With HSE06, we obtain for FeVSb in #194 (under uniaxial strain of -3% in the [1-100] direction) (remark: doubtful) a magnetic moment of 0.8 μB/atom.
With HSE06, we obtain for Li2Ga2STe3 in C2 (remark: doubtful: it includes the strain energy of another functional's geometry) an E_form of -0.8 eV atom⁻¹.
With HSE06, we obtain for Co2AuLa in #160 (remark: doubtful: it relaxed to a cell whose proportions differ from the given one's by over 8%; without LO-TO splitting) an ω_max(Γ) of 213 1/cm.
Calculations on SnCaKRbO4 in #10 (-3% (001) biaxial strain) with GGA-PBEsol yield a static k value of 11.
With PET-OMAD-S (machine-learned potential), we obtain for Mo2GaC in R3m a B_0 of 179 GPa.
With PET-MAD-S 1.6 (machine-learned potential), we obtain for ZrHf2Mg in #99 a volume per atom of 23 Å^3/atom.
With sX-LDA, we obtain for Zn4Nb3Hf in #139 a density of states within about 0.2 eV of the Fermi energy of 0.458 states/eV per atom.
With HSE06, we obtain for ThSeF2 in #59 (same cell size and shape as ThSF2) a lowest Γ-point phonon frequency excluding acoustic modes (imaginary reported as negative) of 80.10 1/cm.